First-principles data

According to PBE0-D3(BJ)//ωB97X-D3(BJ), electron-impact cracking of Ru(O)H gas to RuH⁺ + O + 2e⁻ (remark: not checked against measurements; a ground state's spin is unsure) has a thermodynamic threshold energy at 0 K of 13.06 eV. At the CCSD(T)//ωB97X-D3(BJ) level, the dipolar dissociation (DD) channel e⁻ + B(SH)3 → [SH]⁻ + [B(SH)2]⁺ + e⁻ (gas phase) (remark: not checked against measurements) shows a thermodynamic threshold energy at 0 K of 8.98 eV. According to ωB97M-V//ωB97X-D3(BJ), the gas-phase dissociative ionization e⁻ + YCl2(OEt) → YCl2 + OEt⁺ (rearranged) + 2 e⁻ (remark: not checked against measurements) has a thermodynamic threshold energy at 0 K of 11.32 eV. According to PBE0-D3(BJ)//ωB97X-D3(BJ), the gas-phase dissociative ionization e⁻ + HfF4(OMe2) → HfF3(OMe2) + F⁺ + 2 e⁻ (remark: not checked against measurements) has a thermodynamic threshold energy at 0 K of 24.28 eV. At the ωB97M-V//ωB97X-D3(BJ) level, the gas-phase dissociative ionization e⁻ + n-C5H12 → CH3CH2CHCH2CH3⁺ + H + 2 e⁻ (parent molecule: pentane) shows a thermodynamic threshold energy at 0 K of 11.16 eV. According to B2GP-PLYP-D3(BJ)//ωB97X-D3(BJ), the gas-phase ion-pair formation e⁻ + MoF3 → MoF2⁺ + F⁻ + e⁻ (remark: not checked against measurements) has a thermodynamic threshold energy at 0 K of 10.82 eV. At the r2SCAN-D4//ωB97X-D3(BJ) level, electron-impact ion-pair formation from gas-phase GaH2(OH) giving GaH(OH)⁺ and H⁻ (remark: not checked against measurements) shows a thermodynamic threshold energy at 0 K of 9.96 eV. At the B2GP-PLYP-D3(BJ)//ωB97X-D3(BJ) level, the gas-phase dissociative electron attachment e⁻ + HfCp2Br → HfCp2⁻ + Br (remark: not checked against measurements) shows a thermodynamic threshold energy at 0 K of 4.71 eV. According to ωB97M-V//ωB97X-D3(BJ), gas-phase dissociative attachment (e + Sb(SiH3) → SiH3 + Sb⁻) (remark: not checked against measurements) has a thermodynamic threshold energy at 0 K of 1.18 eV. At the ωB97M-V//ωB97X-D3(BJ) level, the gas-phase dissociative ionization e⁻ + GaCl2(OH) → GaCl2 + OH⁺ + 2 e⁻ (remark: not checked against measurements) shows a thermodynamic threshold energy at 0 K of 17.16 eV. At the r2SCAN-D4//ωB97X-D3(BJ) level, the gas-phase ion-pair formation e⁻ + PhPO3H2 → Ph⁺ + PO(OH)2⁻ + e⁻ (parent molecule: phenylphosphonic acid) (remark: not checked against measurements) shows a thermodynamic threshold energy at 0 K of 10.10 eV. At the PBE0-D3(BJ)//ωB97X-D3(BJ) level, the gas-phase DEA channel GeH2(C2H4) + e⁻ → GeH2⁻ + C2H4 (remark: not checked against measurements) shows a thermodynamic threshold energy at 0 K of -0.24 eV. According to B2GP-PLYP-D3(BJ)//ωB97X-D3(BJ), the gas-phase ion-pair formation e⁻ + SiMe2F(NHSiMe3) → SiMeF(NHSiMe3)⁺ + CH3⁻ + e⁻ (remark: not checked against measurements) has a thermodynamic threshold energy at 0 K of 9.97 eV. At the ωB97M-V//ωB97X-D3(BJ) level, the gas-phase DEA pathway from RuF(NH2) to the fragment anion NH2⁻ and its neutral counterpart RuF (remark: not checked against measurements) shows a thermodynamic threshold energy at 0 K of 2.53 eV. According to PBE0-D3(BJ)//ωB97X-D3(BJ), the gas-phase dissociative ionization e⁻ + BMe(PH3) → BMe⁺ + PH3 + 2 e⁻ (remark: not checked against measurements; a ground state's spin is unsure) has a thermodynamic threshold energy at 0 K of 9.21 eV. According to PBE0-D3(BJ)//ωB97X-D3(BJ), O⁻ production by DEA to gas-phase MoOCl2 with MoCl2 as the neutral fragment (remark: not checked against measurements) has a thermodynamic threshold energy at 0 K of 5.07 eV.